Computed values

Mn<sub>2</sub>Ir<sub>2</sub>SnSi (space group Pmn2<sub>1</sub>), +1% biaxial strain in the (001) plane by PBE -> N(E) within ~0.4 eV of E<sub>F</sub> 0.507 states/eV per atom, spin polarization near the Fermi level -16.30 %, largest local spin magnetic moment μ<sub>spin</sub> 3.599 Bohr magnetons, elastic strain energy 0.963 meV/atom, mean in-plane normal stress in the tension-positive convention 1.057 GPa